1. tetragonal Au$_2$In$_2$BiSb [P$\bar{4}$m2, tetragonal], +2% (001) biaxial strain: PET-OMat-S (machine-learned potential) (remark: without LO-TO splitting) top zone-centre optical mode 120 cm-1
2. orthorhombic Ta$_3$Ru [Immm, orthorhombic]: optB86b-vdW atomic volume 16.7 A^3/atom
3. trigonal Li$_2$SrCaBi$_2$ [P$\bar{3}$m1, trigonal]: PET-MAD-S 1.6 (machine-learned potential) incompressibility 29 GPa
4. rhombohedral Zr$_2$GaC [R3m, rhombohedral]: PBEsol (remark: doubtful: the cell's symmetry or starting geometry may have kept it from a lower structure) electron-phonon resistivity at 300 K 28.4 μΩ cm